DFT results

We ran r²SCAN on NbNi2Be3 in Pmn21 and found that its atomic volume is 10.3 Å3/atom.